First-principles data

According to r2SCAN meta-GGA, the (010) surface of Pb2ZrTiO6 (Cm) (ending in half a plane of O over Pb2ZrTiO2, from the bulk band edges) has an E_vac − E_CBM of 3.22 eV. According to r2SCAN meta-GGA, a random substitutional alloy of CuAl0.5Fe0.5S2 (I-42d) has an avg. NN spacing (Al–S) of 2.26 angstrom and an avg. NN spacing (Fe–S) of 2.27 angstrom.